At the transition-state theory on optB88-vdW//r2SCAN+rVV10 (no better than guessing on published processes) level, the initial uptake of bis(acetylacetonato)dioxomolybdenum with no inhibitor on bare Mo(110) vs. the (0001) face of β-Si3N4 with 6.0 OH and 6.0 NH per nm² (partial pressure of the precursor: 10 Pa) (remark: r2SCAN+rVV10 missed its lab check on sticking probabilities; first steps on ideal surfaces, not a film's selectivity; the slab has a lower form; this approach missed its lab check on selectivity; uptake on Mo(110) may be too high) shows an orders of magnitude in uptake-rate ratio, Mo(110) over hydroxylated Si3N4, at 150 °C of 0.0, an orders of magnitude in uptake-rate ratio, Mo(110) over hydroxylated Si3N4, at 250 °C of 0.0 and an orders of magnitude in uptake-rate ratio, Mo(110) over hydroxylated Si3N4, at 350 °C of 0.5.